Crystal; Symmetry; Method; Result
SrMgFe(PO4)2; P-1; r2SCAN+U; calculated band gap 3.33 eV
Sc4Pt2AgAu; R-3m; r2SCAN; "colour CIELAB (L*) 68; colour CIELAB (a*) 13; colour CIELAB (b*) 23; colour CIELAB (C*) 27"
ZnPdBr6; C2/m; r2SCAN+rVV10; "mean Bader basin volume (Zn) 11.4 Å³; mean Bader basin volume (Pd) 14.1 Å³; mean Bader basin volume (Br) 34.4 Å³"
Li3PbMnO6; P1; r2SCAN; "hole mass (at 14° from [01−1]) 3.6 m_e; hole mass (at 16° from [011]) 6.3 m_e; hole mass (at 20° from the normal to the bc plane) 21 m_e"